DFT results

trigonal PdAu₂Sb₆ [P-31m] was studied in r²SCAN+rVV10, where its DOS at E_F equals 0.37 per eV per atom. CaInF6 [Fm-3m] was studied in r2SCAN, where its calculated density equals 2.78 g/cm^3. Pb6Se5S [C2/m] was studied in r²SCAN+rVV10, where its E_hull equals 3 meV atom⁻¹, its cohesive energy equals 3.60 eV atom⁻¹, its calculated density equals 8.11 g/cm^3 and its formation energy with SOC equals -0.558 eV atom⁻¹. orthorhombic NaNpO₂(CO₃) [Pmn2₁] was studied in r2SCAN, where its rigidity modulus equals 22.3 GPa, its Young modulus equals 56.9 GPa, its lateral contraction ratio ν equals 0.28, its calculated density equals 5.14 g/cm^3, its K equals 26.0 GPa and its universal elastic anisotropy index equals 7.1.